* RhSeF (space group P3m1): r2SCAN + spin-orbit coupling (remark: The undoped crystal's own electrons and holes change the coefficient by 10 μV/K or more up to 10¹⁸ per cm³ at 900 K, and the second set's often at heavier doping and lower temperature too. Those values hang on the gap, and on giving electrons and holes the same relaxation time. r2SCAN usually makes a gap too narrow. HSE06 gives these bands a gap of 1.67 eV) intrinsic carrier conc. (T = 600 K) 8e+15 cm^-3, intrinsic carrier conc. (T = 900 K) 4.1e+17 cm^-3